{"compound": "the gas-phase reaction Al(CH3CH2CH2CH2)(CH3)2 → Al(CH3) + CH3CH2CH2CH2CH3", "method": "r2SCAN+rVV10//PBE0-D3(BJ)", "remark": "not checked against measurements", "reaction enthalpy at 298 K [kJ/mol]": 164.4}
{"compound": "gas-phase reaction IrO2 → Ir + O2", "method": "CCSD(T)//PBE0-D3(BJ)", "remark": "not checked against measurements; spin-orbit coupling is treated only roughly; the program warned about an electronic state", "reaction enthalpy at 298 K [kJ/mol]": 486.9}